{"compound": "Cu₃VS₃", "space_group": "P1, no. 1", "method": "a learned potential, on a structure that the potential relaxed and DFT didn't", "volume by a learned potential, on a structure that it relaxed and DFT didn't [Å³ per atom]": 15.96, "formation energy by a learned potential, on a structure that it relaxed and DFT didn't [eV per atom]": -0.498, "energy above rivals by a learned potential, on a structure that it relaxed and DFT didn't [meV per atom]": 99}